{"formula": "O vacancy near the interface of orthorhombic HfO2(100) on amorphous SiO2", "case": "1.9 Å into the amorphous SiO2 from interface 1, total charge 0, reaction: Si-Si + H2 → Si-H + H-Si", "xc": "RPBE + transition-state theory with a kT/h prefactor", "remark": "one path at one site in one model; may include a change elsewhere in the stack; not checked against measurements", "log10 of the zero-point-corrected forward rate per second (at 125 °C)": -18.9, "log10 of the zero-point-corrected forward rate per second (at 400 °C)": -5.7}
{"formula": "near-interface Si dangling bond with two Si neighbours and one O neighbour in La:HfO2/SiO2/Si(001)", "case": "0.5 Å into the Si from interface 1, the upper (001) face of Si against SiO2, total charge 0, reaction: Si-H → bare Si + H in a nearby bond", "xc": "RPBE + transition-state theory with a kT/h prefactor", "remark": "one path at one site in one model; the same calculation in HSE06 missed its lab check", "log10 of the zero-point-corrected forward rate per second (at 125 °C)": -20.7, "log10 of the zero-point-corrected forward rate per second (at 400 °C)": -6.7, "log10 of the zero-point-corrected reverse rate per second (at 125 °C)": 6.4, "log10 of the zero-point-corrected reverse rate per second (at 400 °C)": 9.3}
{"formula": "near-interface Si dangling bond with two O and one Si back-bonds at SiO2 on Si(001) (model 2)", "case": "0.9 Å into the amorphous SiO2 from interface 1, total charge 0, reaction: Si-H + NH3 → Si-NH2 + H2", "xc": "r2SCAN+rVV10 + transition-state theory with a kT/h prefactor", "remark": "one path at one site in one model; not checked against measurements", "log10 of the zero-point-corrected forward rate per second (at 125 °C)": -0.1, "log10 of the zero-point-corrected forward rate per second (at 400 °C)": 5.5, "log10 of the zero-point-corrected reverse rate per second (at 125 °C)": 3.9, "log10 of the zero-point-corrected reverse rate per second (at 400 °C)": 7.8}